DFT results

Calculations on one Sn atom on free-standing pristine monolayer 1H-TaS2 (where it lands) with rev-vdW-DF2 (remark: the same calculation in r2SCAN+rVV10 missed its lab check) yield a vertical distance from the sheet midplane of 3.28 angstrom. Calculations on the reaction O-[C4H12NSi]* + Hf(NEtMe)4 → O-Hf(NEtMe)3* + [C4H12NSi]NEtMe (Hf(NEtMe)4 = tetrakis(ethylmethylamido)hafnium) at a full inhibitor layer of bis(dimethylamino)dimethylsilane (bound by SiMe2(NMe2)2 + H* → SiC4H12N* + C2H7N; 2.1 per nm²) on amorphous SiO2 with 4.1 OH per nm² (1.45 nm² cell) with HSE06-D3(BJ)//r2SCAN+rVV10 (remark: not checked against measurements; one patch of a glass that a learned potential made; the separated products may be too high; the slab has a lower form) yield a ΔE, separated reactants → separated products of -0.23 eV. Calculations on the gas-phase dissociative ionization e⁻ + SH(OMe) → S(OMe)⁺ + H + 2 e⁻ with B2GP-PLYP-D3(BJ)//ωB97X-D3(BJ) (remark: not checked against measurements) yield a thermodynamic threshold energy at 0 K of 11.94 eV. With optB88-vdW//rev-vdW-DF2, we obtain for the reaction Zn(C2H5)(acac)* → Zn(acac)* + C2H5* on Cu(111) (acac: acetylacetonate) (remark: the same calculation in rev-vdW-DF2 missed its lab check) an E$_{TS}$ − E$_{IS}$, with the adsorbed reactant as initial state of 0.32 eV and a transition-state energy relative to the gas-phase reactant of -1.04 eV. Calculations on an isolated pair of neutral O and Mn atoms (lowest electronic state found) with scalar-relativistic r2SCAN yield an energy of the next electron configuration found above the lowest at 0.125 Å separation of 0.71 eV, an energy of the next electron configuration found above the lowest at 0.15 Å separation of 0.50 eV, an energy of the next electron configuration found above the lowest at 0.2 Å separation of 0.39 eV, an energy of the next electron configuration found above the lowest at 0.25 Å separation of 0.77 eV, an energy of the next electron configuration found above the lowest at 0.3 Å separation of 0.59 eV and an energy of the next electron configuration found above the lowest at 0.35 Å separation of 0.25 eV. Calculations on the gas-phase ion-pair formation e⁻ + GeMe(NH2) → GeMe⁺ + NH2⁻ + e⁻ with PBE0-D3(BJ)//ωB97X-D3(BJ) (remark: not checked against measurements) yield a thermodynamic threshold energy at 0 K of 10.16 eV. Calculations on the etch step *Al + *NH2 + HF(g) + H2O(g) → *Al-F + H2O(g) + NH3(g) (HF turning NH2 into NH3, with H2O as the proton's relay) on slab of AlN(0001) with NH$_{3}$ on one quarter of the topmost Al atoms and NH$_{2}$ on all the others (periodic slab with a lateral area of 1.00 nm²) with r2SCAN+rVV10 (remark: the polar slab has an unscreened field) yield a d(Al–F) of the new bond in the product of 1.72 angstrom. With PBE0-D3(BJ)//ωB97X-D3(BJ), we obtain for the reactant complex of the gas-phase ligand exchange Pt(CH2CHCH2)2 + Al(CH3)3 → Pt(CH2CHCH2)(CH3) + Al(CH2CHCH2)(CH3)2 (singlet) (remark: not checked against measurements) an enthalpy change from the free reactants at 298 K of -49.5 kJ/mol. With r2SCAN+rVV10//rev-vdW-DF2, we obtain for the surface reaction CHCHCHCHC* + O* ⟶ CCHCHCHC* + OH* on the Rh(111) slab (remark: not checked against measurements; the slab's lower magnetic state isn't used) a ΔE$_{rxn}$ (species adsorbed separately) of -0.02 eV. Calculations on an ordered monolayer of the alkyne C10H18 (R-C≡CH → RCC* + ½ H2, R = octyl) on pristine Mo(110) (coverage 4.77 molecules nm⁻², 1 per surface cell) with optB88-vdW on rev-vdW-DF2 geometries (remark: not checked against measurements; noisy by about 0.05 eV) yield a work function of the unfunctionalized surface of 4.84 eV. Calculations on NaCl-type MgO with 2 Be substituted for Mg per 16 formula units (one quasi-random cell, (111) film at +2% biaxial strain, space group P1, pseudocubic axes a ≤ b ≤ c, single domain at 0 K and fixed strain) with r2SCAN+rVV10 with PBEsol's Born charges and ε∞ (remark: not checked against measurements; r2SCAN+rVV10 misses the rise in permittivity seen in real (Be,Mg)O films) yield a cross-plane relative permittivity ε$_{r}$ from the D–E chord between ±1 MV/cm of 10.1, a through-thickness polarization induced by a 1 MV/cm field (polarity with the weaker response) of 0.81 μC cm⁻² and a volumetric energy storage density (ESD) at 1 MV/cm across the film thickness in the stiffer bias polarity of 0.40 J/cm³. Calculations on the gas-phase ion-pair formation e⁻ + AlMe2(iBu) → AlMe(iBu)⁺ + CH3⁻ + e⁻ with ωB97M-V//ωB97X-D3(BJ) (remark: not checked against measurements) yield a thermodynamic threshold energy at 0 K of 9.21 eV.